First-principles data

| compound | system | theory | remark | stable charge state q at E$_{F}$ = E$_{V}$ (4H-SiC) [e] | equilibrium charge state at E$_{F}$ = E$_{C}$ in 4H-SiC [e] |
|---|---|---|---|---|---|
| C dangling bond (backed by three C, a C on a Si site of the top layer) with added S near the interface of SiO2 on the polar faces of 4H-SiC (model 4) | 1.1 Å into the 4H-SiC from its (0001) silicon-face interface with SiO$_{2}$ (interface 1) | DFT (r2SCAN) | one site in one model; shallow levels aren't counted; a lower structure may be missing; its depth differs with its charge | 0.00 | -1 |
| Si on C's site near the interface of Al2O3 on 4H-SiC(0001) | 3.2 Å into the 4H-SiC from interface 2, the C face, (000-1), of 4H-SiC against Al2O3, at a site bonded to 4 Si | DFT (r2SCAN) | one site in one model; shallow levels aren't counted | 1 | -2 |